Computed values

compound  system  functional  remark  shortest bond length Hf-O [Å]  longest bond length Hf-O [Å]
hydroxylated monoclinic HfO2(-111), with 2.3 terminal OH and 2.3 bridging OH per nm²  surface Hf atom (bonded to 7 O; 1.8 Å below the adsorbate-free surface's top heavy atom) beside reacted tBuCOOH (split into C5H9O2 (on Hf) and H (on O)), coverage 0.76 per nm²  r2SCAN+rVV10  other products may be lower  2.05  2.29